Compound, Space group, System, Theory, Remark, Result
In2 S6 Zn3, "P3m1, trigonal", hole-type charge carriers, r²SCAN+SOC, "The undoped crystal's own electrons and holes change the coefficient by 10 μV/K or more up to 10¹⁹ per cm³ at 600 K and up to 10¹⁹ at 900 K, and the second set's often at heavier doping and lower temperature too. Those values, of which some even have their sign reversed, hang on the gap, and on giving electrons and holes the same relaxation time. r2SCAN usually makes a gap too narrow. HSE06 gives these bands a gap of 0.74 eV", highest power factor over relaxation time (300 K) 6.1 ×10¹⁰ W/(m K² s); highest power factor over relaxation time (600 K) 12 ×10¹⁰ W/(m K² s); highest power factor over relaxation time (900 K) 16 ×10¹⁰ W/(m K² s)
Hg5 Se1 Te4, "R3m, rhombohedral", n-type conduction, HSE06+SOC, -, highest power factor over relaxation time (300 K) 1.6 ×10¹⁰ W/(m K² s); highest power factor over relaxation time (600 K) 3.2 ×10¹⁰ W/(m K² s); highest power factor over relaxation time (900 K) 4.8 ×10¹⁰ W/(m K² s)
Mg1 O11 P4, "P2₁/c, monoclinic", hole-type charge carriers, HSE06+SOC, "The holes are so heavy that they may hop rather than move in bands, which the calculation assumes", highest power factor over relaxation time (300 K) 11 ×10¹⁰ W/(m K² s); highest power factor over relaxation time (600 K) 14 ×10¹⁰ W/(m K² s); highest power factor over relaxation time (900 K) 14 ×10¹⁰ W/(m K² s)
inverse spinel Mg₂SnO₄, "Imma, orthorhombic", hole-type charge carriers, HSE06+SOC, -, highest power factor over relaxation time (300 K) 39 ×10¹⁰ W/(m K² s); highest power factor over relaxation time (600 K) 50 ×10¹⁰ W/(m K² s); highest power factor over relaxation time (900 K) 52 ×10¹⁰ W/(m K² s)
Ge4 Se1 Sn1 Te4, "R3m, rhombohedral", hole-type charge carriers, r²SCAN+SOC, "The undoped crystal's own electrons and holes change the coefficient by 10 μV/K or more up to 10¹⁸ per cm³ at 600 K and up to 10¹⁹ at 900 K, and the second set's often at heavier doping and lower temperature too. Those values hang on the gap, and on giving electrons and holes the same relaxation time. r2SCAN usually makes a gap too narrow. HSE06 gives these bands a gap of 0.61 eV", highest power factor over relaxation time (600 K) 53 ×10¹⁰ W/(m K² s); highest power factor over relaxation time (900 K) 88 ×10¹⁰ W/(m K² s)
S1 Se1 W1, "P-3m1, trigonal", hole-type charge carriers, r²SCAN+SOC, "The undoped crystal's own electrons and holes change the coefficient by 10 μV/K or more up to 10¹⁸ per cm³ at 600 K and up to 10¹⁹ at 900 K, and the second set's often at heavier doping and lower temperature too. Those values hang on the gap, and on giving electrons and holes the same relaxation time. r2SCAN usually makes a gap too narrow. HSE06 gives these bands a gap of 0.96 eV", highest power factor over relaxation time (300 K) 5.3 ×10¹⁰ W/(m K² s); highest power factor over relaxation time (600 K) 13 ×10¹⁰ W/(m K² s); highest power factor over relaxation time (900 K) 21 ×10¹⁰ W/(m K² s)
Sr2ZnHfS5, Cmc21, holes, r²SCAN+SOC, -, highest power factor over relaxation time (600 K) 17 ×10¹⁰ W/(m K² s); highest power factor over relaxation time (900 K) 24 ×10¹⁰ W/(m K² s)
O3 Sc1 Y1, "P6₃/mmc, hexagonal", hole-type charge carriers, HSE06+SOC, -, highest power factor over relaxation time (900 K) 72 ×10¹⁰ W/(m K² s)
N1 Sb1 Sr3, "P6₃/mmc, hexagonal", n-type conduction, HSE06+SOC, -, highest power factor over relaxation time (300 K) 10 ×10¹⁰ W/(m K² s); highest power factor over relaxation time (600 K) 25 ×10¹⁰ W/(m K² s); highest power factor over relaxation time (900 K) 39 ×10¹⁰ W/(m K² s)
Nb2 O6 Sn1, "C2/c, monoclinic", n-type conduction, r²SCAN+SOC, -, highest power factor over relaxation time (900 K) 27 ×10¹⁰ W/(m K² s)
Ge1 Sb2 Se4, "R-3m, rhombohedral", n-type conduction, r²SCAN+SOC, "The undoped crystal's own electrons and holes change the coefficient by 10 μV/K or more up to 10¹⁹ per cm³ at 600 K and up to 10¹⁹ at 900 K, and the second set's often at heavier doping and lower temperature too. Those values, of which some even have their sign reversed, hang on the gap, and on giving electrons and holes the same relaxation time. r2SCAN usually makes a gap too narrow. HSE06 gives these bands a gap of 0.30 eV", "highest power factor over relaxation time (with a coefficient of at least 100 microvolt per K, 600 K) 46 ×10¹⁰ W/(m K² s)"
B3 H8 Na1, "Pmn2₁, orthorhombic", n-type conduction, HSE06+SOC, -, highest power factor over relaxation time (300 K) 10 ×10¹⁰ W/(m K² s); highest power factor over relaxation time (600 K) 23 ×10¹⁰ W/(m K² s); highest power factor over relaxation time (900 K) 36 ×10¹⁰ W/(m K² s)
Ag1 Al1 F6 Zn1, "P-31c, trigonal", hole-type charge carriers, r²SCAN+SOC, "The holes are so heavy that they may hop rather than move in bands, which the calculation assumes", highest power factor over relaxation time (300 K) 16 ×10¹⁰ W/(m K² s)
orthorhombic Sr₂Si, -, n-type conduction, r²SCAN+SOC, "The undoped crystal's own electrons and holes change the coefficient by 10 μV/K or more up to 10¹⁹ per cm³ at 900 K, and the second set's often at heavier doping and lower temperature too. Those values hang on the gap, and on giving electrons and holes the same relaxation time. r2SCAN usually makes a gap too narrow", "highest power factor over relaxation time (with a coefficient of at least 100 microvolt per K, 600 K) 9.5 ×10¹⁰ W/(m K² s)"
C2 Hf1 N4, "Pbcn, orthorhombic", n-type conduction, r²SCAN+SOC, -, highest power factor over relaxation time (900 K) 34 ×10¹⁰ W/(m K² s)
Ge1 O5 Sc2, "C2/c, monoclinic", hole-type charge carriers, r²SCAN+SOC, -, highest power factor over relaxation time (300 K) 8.9 ×10¹⁰ W/(m K² s); highest power factor over relaxation time (600 K) 10 ×10¹⁰ W/(m K² s); highest power factor over relaxation time (900 K) 10 ×10¹⁰ W/(m K² s)
ε-Bi₂O₃, -, n-type conduction, HSE06+SOC, -, "highest power factor over relaxation time (with a coefficient of at least 100 microvolt per K, 600 K) 13 ×10¹⁰ W/(m K² s)"
Bi2 Mg1 Te4, "R-3m, rhombohedral", hole-type charge carriers, HSE06+SOC, -, highest power factor over relaxation time (300 K) 3.6 ×10¹⁰ W/(m K² s); highest power factor over relaxation time (600 K) 17 ×10¹⁰ W/(m K² s); highest power factor over relaxation time (900 K) 34 ×10¹⁰ W/(m K² s)
Au1 P1 Sr2, "P2₁/m, monoclinic", hole-type charge carriers, HSE06+SOC, -, highest power factor over relaxation time (300 K) 15 ×10¹⁰ W/(m K² s); highest power factor over relaxation time (600 K) 41 ×10¹⁰ W/(m K² s); highest power factor over relaxation time (900 K) 59 ×10¹⁰ W/(m K² s)
Cl6 Pt1 Tl2, "Fm-3m, cubic", hole-type charge carriers, HSE06+SOC, -, highest power factor over relaxation time (300 K) 32 ×10¹⁰ W/(m K² s); highest power factor over relaxation time (600 K) 55 ×10¹⁰ W/(m K² s); highest power factor over relaxation time (900 K) 67 ×10¹⁰ W/(m K² s)
cubic Zn₂Ti₃O₈, -, hole-type charge carriers, r²SCAN+SOC, -, highest power factor over relaxation time (600 K) 17 ×10¹⁰ W/(m K² s); highest power factor over relaxation time (900 K) 18 ×10¹⁰ W/(m K² s)
Mg4 O9 V2, "P-3c1, trigonal", n-type conduction, HSE06+SOC, "The electrons are so heavy that they may hop rather than move in bands, which the calculation assumes", highest power factor over relaxation time (300 K) 18 ×10¹⁰ W/(m K² s); highest power factor over relaxation time (600 K) 21 ×10¹⁰ W/(m K² s); highest power factor over relaxation time (900 K) 21 ×10¹⁰ W/(m K² s)
beta-BaB₄O₇, -, hole-type charge carriers, HSE06+SOC, -, highest power factor over relaxation time (600 K) 18 ×10¹⁰ W/(m K² s); highest power factor over relaxation time (900 K) 20 ×10¹⁰ W/(m K² s)
Mo2 Se2 Te4 W1, "P3m1, trigonal", n-type conduction, r²SCAN+SOC, "The undoped crystal's own electrons and holes change the coefficient by 10 μV/K or more up to 10¹⁸ per cm³ at 600 K and up to 10¹⁹ at 900 K, and the second set's often at heavier doping and lower temperature too. Those values hang on the gap, and on giving electrons and holes the same relaxation time. r2SCAN usually makes a gap too narrow. HSE06 gives these bands a gap of 0.71 eV", highest power factor over relaxation time (300 K) 5.6 ×10¹⁰ W/(m K² s); highest power factor over relaxation time (600 K) 13 ×10¹⁰ W/(m K² s); highest power factor over relaxation time (900 K) 21 ×10¹⁰ W/(m K² s)
Bi4 In2 S9, "P-3c1, trigonal", n-type conduction, r²SCAN+SOC, "The undoped crystal's own electrons and holes change the coefficient by 10 μV/K or more up to 10¹⁹ per cm³ at 900 K, and the second set's often at heavier doping and lower temperature too. Those values hang on the gap, and on giving electrons and holes the same relaxation time. r2SCAN usually makes a gap too narrow. HSE06 gives these bands a gap of 0.86 eV", "highest power factor over relaxation time (with a coefficient of at least 100 microvolt per K, 300 K) 2.7 ×10¹⁰ W/(m K² s); highest power factor over relaxation time (with a coefficient of at least 100 microvolt per K, 600 K) 10 ×10¹⁰ W/(m K² s)"
F8 La2 Sr1, "Cm, monoclinic", n-type conduction, HSE06+SOC, -, highest power factor over relaxation time (300 K) 3.7 ×10¹⁰ W/(m K² s); highest power factor over relaxation time (600 K) 9.5 ×10¹⁰ W/(m K² s); highest power factor over relaxation time (900 K) 15 ×10¹⁰ W/(m K² s)
As2 Ge3 Se6, "R-3m, rhombohedral", hole-type charge carriers, r²SCAN+SOC, "The undoped crystal's own electrons and holes change the coefficient by 10 μV/K or more up to 10¹⁹ per cm³ at 600 K and up to 10²⁰ at 900 K, and the second set's often at heavier doping and lower temperature too. Those values hang on the gap, and on giving electrons and holes the same relaxation time. r2SCAN usually makes a gap too narrow. HSE06 gives these bands a gap of 0.54 eV", "highest power factor over relaxation time (with a coefficient of at least 100 microvolt per K, 300 K) 8.6 ×10¹⁰ W/(m K² s)"
Ga2 S2 Te1, "I4₁md, tetragonal", n-type conduction, HSE06+SOC, -, highest power factor over relaxation time (300 K) 14 ×10¹⁰ W/(m K² s); highest power factor over relaxation time (600 K) 38 ×10¹⁰ W/(m K² s); highest power factor over relaxation time (900 K) 55 ×10¹⁰ W/(m K² s)
Bi1 S1 Sb1 Te2, "R3m, rhombohedral", n-type conduction, r²SCAN+SOC, "The undoped crystal's own electrons and holes change the coefficient by 10 μV/K or more up to 10¹⁸ per cm³ at 300 K, up to 10¹⁹ at 600 K and up to 10¹⁹ at 900 K, and the second set's often at heavier doping and lower temperature too. Those values hang on the gap, and on giving electrons and holes the same relaxation time. r2SCAN usually makes a gap too narrow. HSE06 gives these bands a gap of 0.05 eV", highest power factor over relaxation time (600 K) 11 ×10¹⁰ W/(m K² s)
B2 Li2 Se5, "C2/c, monoclinic", hole-type charge carriers, HSE06+SOC, -, highest power factor over relaxation time (300 K) 9.4 ×10¹⁰ W/(m K² s); highest power factor over relaxation time (600 K) 18 ×10¹⁰ W/(m K² s); highest power factor over relaxation time (900 K) 25 ×10¹⁰ W/(m K² s)
O16 Sr2 Zr7, "R-3, rhombohedral", hole-type charge carriers, HSE06+SOC, -, highest power factor over relaxation time (900 K) 17 ×10¹⁰ W/(m K² s)
Ti₃GaC₂ MAX phase, -, hole-type charge carriers, r²SCAN+SOC, "The undoped crystal's own electrons and holes change the coefficient by 10 μV/K or more up to 10²¹ per cm³ at 300 K, up to 10²¹ at 600 K and up to 10²¹ at 900 K, and the second set's often at heavier doping and lower temperature too. Those values hang on the overlap, and on giving electrons and holes the same relaxation time. r2SCAN can close a real gap. HSE06 gives these bands no gap", highest power factor over relaxation time (300 K) 4.0 ×10¹⁰ W/(m K² s); highest power factor over relaxation time (600 K) 12 ×10¹⁰ W/(m K² s); highest power factor over relaxation time (900 K) 18 ×10¹⁰ W/(m K² s)